rVV10 predicts that ZnSbI (#63) has a shear modulus (Hill average) of 11.86 GPa, a Young's modulus (Hill average) of 30.41 GPa and a Poisson's ratio (Hill average) of 0.282.
PET-MAD-S 1.6 (machine-learned potential) predicts that Sc<sub>2</sub>GeMoO<sub>8</sub> (#82) has a shear modulus (Hill average) of 43.34 GPa, a Young's modulus (Hill average) of 119.9 GPa, an elastic constant C11 of 316.1 GPa, an elastic constant C12 of 146.1 GPa, an elastic constant C13 of 94.09 GPa and an elastic constant C33 of 254.8 GPa.
PET-OMat-S (machine-learned potential) gives Ta<sub>2</sub>V<sub>2</sub>WMn (#99) a shear modulus (Hill average) of 66.09 GPa, a Young's modulus (Hill average) of 179.4 GPa, an elastic constant C11 of 332.3 GPa, an elastic constant C12 of 150.1 GPa, an elastic constant C13 of 154.6 GPa and an elastic constant C33 of 307.3 GPa.
PET-OMAD-S (machine-learned potential) gives BaLaCu<sub>2</sub>Zn<sub>2</sub> (#164) (remark: doubtful: it relaxed to a cell whose proportions differ from the given one's by over 8%) a shear modulus (Hill average) of 13.16 GPa, a Young's modulus (Hill average) of 35.94 GPa, an elastic constant C11 of 72.69 GPa, an elastic constant C12 of 43.79 GPa, an elastic constant C13 of 29.12 GPa and an elastic constant C33 of 58.95 GPa.
SevenNet-0 (machine-learned potential) gives Nb<sub>2</sub>IrCu (#123) (remark: doubtful: it relaxed to a cell whose proportions differ from the given one's by over 8%) a shear modulus (Hill average) of 21.94 GPa, a Young's modulus (Hill average) of 62.16 GPa, an elastic constant C11 of 140.6 GPa, an elastic constant C12 of 98.03 GPa, an elastic constant C13 of 126.1 GPa and an elastic constant C33 of 186.3 GPa.
PET-OMAD-S (machine-learned potential) gives KCu3S2 (P-3m1) a shear modulus (Hill average) of 10.83 GPa, a Young's modulus (Hill average) of 27.24 GPa, an elastic constant C11 of 44.88 GPa, an elastic constant C12 of 18.55 GPa, an elastic constant C13 of 11.42 GPa and an elastic constant C33 of 17.87 GPa.
PET-MAD-S 1.6 (machine-learned potential) predicts that NaSnAs (#156) has a shear modulus (Hill average) of 18.55 GPa, a Young's modulus (Hill average) of 46.76 GPa, an elastic constant C11 of 71.83 GPa, an elastic constant C12 of 22.16 GPa, an elastic constant C13 of 16.64 GPa and an elastic constant C33 of 46.39 GPa.
PBEsol gives AgLa<sub>2</sub>C<sub>3</sub>O<sub>9</sub>F (#187) a shear modulus (Hill average) of 32.15 GPa, a Young's modulus (Hill average) of 87.42 GPa, an elastic constant C11 of 177.8 GPa, an elastic constant C12 of 90.74 GPa and an elastic constant C13 of 60.77 GPa.
MACE-MPA-0 (machine-learned potential) predicts that Zn4TaPN6 (Cm) has a shear modulus (Hill average) of 69.19 GPa, a Young's modulus (Hill average) of 178.9 GPa, a Poisson's ratio (Hill average) of 0.292, a longitudinal speed of sound in a polycrystal of 6.039 km/s, a transverse speed of sound in a polycrystal of 3.271 km/s and an elastic Debye temperature of 475.6 K.
PET-OMAD-S (machine-learned potential) predicts that RbSbO<sub>2</sub> (#15) has a shear modulus (Hill average) of 11.52 GPa, a Young's modulus (Hill average) of 29.66 GPa, a Poisson's ratio (Hill average) of 0.287, a longitudinal speed of sound in a polycrystal of 2.845 km/s, a transverse speed of sound in a polycrystal of 1.554 km/s and an elastic Debye temperature of 187.6 K.
MACE-MPA-0 (machine-learned potential) predicts that ordered Ta<sub>0.8</sub>Nb<sub>0.2</sub> (#166) has a shear modulus (Hill average) of 31.66 GPa, a Young's modulus (Hill average) of 90.01 GPa, an elastic constant C11 of 230.1 GPa, an elastic constant C12 of 167.8 GPa, an elastic constant C13 of 171.7 GPa and an elastic constant C33 of 232.6 GPa.
PET-MAD-S 1.6 (machine-learned potential) gives Zn<sub>2</sub>Si (#225) a shear modulus (Hill average) of 25.37 GPa, a Young's modulus (Hill average) of 68.20 GPa, an elastic constant C11 of 97.34 GPa, an elastic constant C12 of 60.84 GPa, an elastic constant C44 of 31.63 GPa and a Poisson's ratio (Hill average) of 0.344.